- Ga6In2Se7S, Br substituting for Se (site 1 of 7) in a sheet, site fraction 1/14: PBEsol (remark: doubtful) electron work function 3.94 eV
- tetragonal intermetallic SrRh2Ga2(1 0 0) surface in P4/nmm, 8.7 Å thick film: r2SCAN+SOC electron work function 3.71 eV
- cubic cobalt nitride Co8N(1 1 1) surface in Fm-3m, 12.3 Å thick film: r²SCAN electron work function 5.17 eV
- tetragonal intermetallic PdAuSn(1 1 0) surface in I4mm, 7.5 Å thick film: HSE12s (remark: doubtful) electron work function 4.55 eV
- tetragonal Sr4Sb2N(1 0 0) surface in I4/mmm, 10.0 Å thick film: HISS electron work function 3.95 eV
- tetragonal hafnium molybdenum silicide Hf2MoSi2(1 0 1) surface in P4/mbm, 11.4 Å thick film: TM electron work function 3.84 eV
- cubic intermetallic ZrAu2Al(1 1 0) surface in Fm-3m, 4.6 Å thick film: r²SCAN electron work function 4.28 eV
- tetragonal intermetallic CoPd2Al3(1 1 0) surface in P4/mmm, 4.1 Å thick film: HSE06 (remark: doubtful) electron work function 4.74 eV
- intermetallic Ti2Co, slab cut parallel to the (001) plane, ~10 Å thick ({100} of the parent cubic lattice): PBEsol+SOC electron work function 4.19 eV
- orthorhombic gadolinium telluride GdTe3 in Cmcm, isolated sheet, layer count 1: HSE03 (remark: doubtful: this k-mesh is coarse for a metal) electron work function 5.04 eV
- TiNiSnS3 in P21/m, sheet, 2 layers: r²SCAN electron work function 4.02 eV
- tetragonal intermetallic Au4Cu3(1 0 0) surface in I4/mmm, 5.8 Å thick film: optPBE-vdW electron work function 4.97 eV
- Pt4PdAu in P4/mmm, (101) surface, 10.8 Å film: vdW-DF2 electron work function 5.59 eV
- tetragonal hafnium niobium vanadium carbide HfNb2VC4(1 0 0) surface in I4/mmm, 6.6 Å thick film: PBEsol electron work function 3.53 eV
- Co2NiCu in P3m1, (11-20) surface, 7.4 Å film: vdW-DF-C09 electron work function 4.16 eV
- intermetallic ZrNb2Mo2, slab cut parallel to the (001) plane, thickness ≈ 9 Å, indices referred to the ordered cell: r²SCAN electron work function 4.49 eV